DFT results

[r²SCAN] Ca2Ir5SnSi2 (P4/mbm): imaginary part of the interband dielectric function at 0.5 eV = 70, imaginary part of the interband dielectric function at 0.75 eV = 63, imaginary part of the interband dielectric function at 1 eV = 40, imaginary part of the interband dielectric function at 1.25 eV = 24, imaginary part of the interband dielectric function at 1.5 eV = 18, imaginary part of the interband dielectric function at 2 eV = 17
[r²SCAN] Nb2AuAl3 (P6_3/mmc, hexagonal): nearest-neighbour Al–Al distance = 2.52 angstrom, nearest-neighbour bond length d(Au–Al) = 2.56 angstrom, nearest-neighbour Nb–Nb distance = 2.88 angstrom
[r²SCAN] Ta4CoAs (P4/mcc, tetragonal): mean ε2 over 800–2500 nm (interband only, no Drude term) = 40
[r²SCAN] SrRu2Ga2B (P4/mmm, tetragonal): elastic shear modulus = 85.7 GPa, Young's modulus (Y) = 207 GPa, Poisson's ratio ν = 0.21, mass density = 7.29 g cm⁻³, incompressibility K = 112 GPa, AU = 0.50
[HSE] BiIBr4 (C2/c, monoclinic): theoretical VBM–CBM gap = 2.7 eV
[r²SCAN] Ta4Au2CN (P-3m1, trigonal): 2p orbital population per N atom (occupied states) = 4.0, occupied N 2p band center relative to the Fermi level = -7.35 eV
[r²SCAN] ScGa2 (Cmmm): real permittivity ε′ at 633 nm = -4.0, imaginary permittivity ε″ at 633 nm = 29
[r2SCAN+U] Bi2Cu(SeO3)4 (P2_1/c, monoclinic): Vzz(Bi) = -19.1 ×10²¹ V/m², EFG asymmetry parameter η at the Bi site = 0.33, magnitude of the Bi quadrupole coupling constant = 195 MHz, highest nuclear quadrupole resonance frequency of bismuth = 32.1 MHz, Vzz(Cu) = -12.9 ×10²¹ V/m², EFG asymmetry parameter η at the Cu site = 0.05
[r²SCAN] Fe8Co2Rh (C2/m, monoclinic): 3d orbital population per Fe atom (occupied states) = 6.7, occupied Fe 3d band center relative to the Fermi level = -2.66 eV, 3d orbital population per Co atom (occupied states) = 7.7, occupied Co 3d band center relative to the Fermi level = -2.80 eV, 4d orbital population per Rh atom (occupied states) = 8.4, occupied Rh 4d band center relative to the Fermi level = -3.15 eV
[r²SCAN] La2MgIr3Sb4 (P-4m2, tetragonal): mean ε2 over 800–2500 nm (interband only, no Drude term) = 21
[HSE] Gd6WO12 (R-3, rhombohedral): theoretical VBM–CBM gap = 4.4 eV
[r²SCAN] LaPtSi (P-6m2, hexagonal): hyperbolic bandwidth = 0.12 eV, mean ε2 over 800–2500 nm (interband only, no Drude term) = 32